We ran r²SCAN+rVV10 on Ni3V4 (space group P6/mmm) and found that its density of electronic states g(E) within roughly 0.4 eV on either side of the Fermi level is 1.017 states/eV per atom.
We ran MEAM (force field) on the Cu4Pt (001) surface (space group I4/m) (3.7 Å thick film) and found that its surface energy is 1.55 J m⁻².
We ran DFT (PBEsol) on the Ni3Fe2Mn (100) surface (space group C2/m) (11.1 Å thick film) (remark: doubtful) and found that its surface energy is 2.98 J m⁻².
We ran HSE06 hybrid DFT on the SnFr2I4 (100) surface (space group I4/mmm) (12.3 Å thick film) and found that its electron affinity (EA) is 3.16 eV.
We ran DFT (PBEsol) on an Os dopant on a Ru site in RuMgBa2O6 (space group Fm-3m) (1 out of 4) (remark: not the ground state) and found that its substitution energy is -1.28 eV.
When SrZn3 (space group Pmmn) is calculated with DFT (PBEsol), the bulk modulus B0 is 46 GPa.
When the (010) surface of In5Cl3I2 (space group C2/m) (7.2 Å film) is calculated with DFT-LDA (remark: doubtful: it includes the strain energy of another functional's geometry), the surface energy is 0.25 J m⁻².
When the (110) surface of MgPtNiAl (space group F-43m) (17.0 Å film) is calculated with r2SCAN meta-GGA, the workfunction is 4.42 eV.
When a film, in (101) orientation, of tantalum diarsenide (TaAs2) (with a thickness of about 10 Å) is calculated with DFT-LDA, the workfunction is 4.97 eV.
When BiCaS2Br (space group C2/m) is calculated with HSE06 hybrid DFT, the lattice parameter a is 13.49 Å, the lattice parameter b is 4.058 Å, the c is 10.17 Å, the crystal density is 4.689 g/cm3, the mean nearest-neighbour distance is 2.705 Å and the lattice angle β of the conventional cell is 90.64 °.
When the Al2RhRu2Nb (110) surface (space group P4mm) (8.6 Å thick film) is calculated with DFT (PBEsol), the surface energy is 2.31 J m⁻².
When tolovkite (IrSbS) (space group P213) is calculated with HSE06 hybrid DFT, the orientationally averaged effective hole mass (harmonic average) is 0.405 m0.
When a film, in (11-20) orientation, of Sm2CN2O2 (with a thickness of about 10 Å) is calculated with DFT (PBEsol), the total magnetic moment per atom is 1.43 Bohr magnetons per atom.
When V3Ta2Hf2C7 (space group R-3m) is calculated with DFT (PBEsol), the bulk modulus B0 is 301 GPa.
We ran HSE06 hybrid DFT on a neutral Sn vacancy in Ag3Sn (space group I4/mmm) (32-atom cell, Ag-rich) (remark: doubtful: it includes the strain energy of another functional's geometry) and found that its E_form is 0.67 eV.
We ran PET-OMat-S (machine-learned potential) on the Co3Ti (0001) surface (space group P63/mmc) (6.2 Å thick film) and found that its surface energy is 2.23 J m⁻².
When a neutral Mg-on-Zn antisite (site 1 of 3) in MgZn3S2Te2 (space group Pm) (32-atom cell, from the pure elements) is calculated with PET-MAD-S 1.6 (machine-learned potential), the E_form is -0.95 eV.
We ran HSE06 hybrid DFT on the In2IrBa (110) surface (space group Cmcm) (8.2 Å thick film) and found that its calculated band gap Eg is 0.00 eV.
We ran r²SCAN+rVV10 on Ag substituting for Zn (site 4 of 4) in MgZn2O3 (space group P3m1) (1 in 16) and found that its total magnetic moment per cell is 1 μ_B and its maximum local spin moment is 0.273 μ_B.
We ran HSE06 hybrid DFT on SnMg4Ge3N8 (space group P1) and found that its formation energy referenced to the Pna21 phases of MgGeN2 and MgSnN2 is 11.21 meV atom⁻¹.
When the Ta2CN (110) surface (space group Cmc21) (4.1 Å thick film) is calculated with DFT (PBEsol), the calculated band gap Eg is 0.00 eV.
We ran DFT-LDA on the (100) surface of YHOSe (space group P21/m) (20.6 Å film) and found that its IP is 5.36 eV.
When the GaZn8Ni6 (10-11) surface (space group R-3) (11.1 Å thick film) is calculated with HSE12s, the calculated band gap Eg is 0.00 eV.
When an Al dopant on a Sn site (6-fold site) in Sn3RuSr (space group I4mm) (1 out of 15) is calculated with HSE06 hybrid DFT, the substitution energy is -0.08 eV.
When In6ZnP5As2 (space group C2) (close dopant pair) is calculated with DFT-LDA (remark: doubtful: it includes the strain energy of another functional's geometry), the pair interaction energy (negative = attractive) is 0.115 eV.
When Mn substituting for Ir in SrRu2IrGa4 (space group R-3m) (1 in 4) is calculated with DFT (PBEsol) (remark: doubtful), the substitution energy is 0.64 eV.
When AgY4La (space group P4/mmm) is calculated with DFT (PBEsol), the density of electronic states g(E) within roughly 0.4 eV on either side of the Fermi level is 1.415 states/eV per atom.
We ran r²SCAN+SOC on the (10-10) surface of Pd2Sn (space group P-62m) (19.2 Å film) and found that its workfunction is 4.63 eV.
We ran vdW-DF3-opt1 on SnTiBa2O6 (space group Fm-3m) and found that its Debye temperature from elastic wave velocities is 550.7 K.
When Ag3CaSr (space group Cmcm) is calculated with r2SCAN meta-GGA, the mean atomic volume is 26.8 Å³/atom.
When a Pd dopant on an Ir site in InIr2Sc4 (space group R-3m) (1 out of 8) is calculated with DFT (PBEsol), the substitution energy is 0.26 eV.
When the neutral Y vacancy in AlGaYLa (space group F-43m) (cell size N_atoms = 32) is calculated with r2SCAN meta-GGA, the average outward relaxation of the first-neighbor shell around the defect is 0.020 Å and the maximum change in position of a host atom is 0.142 Å.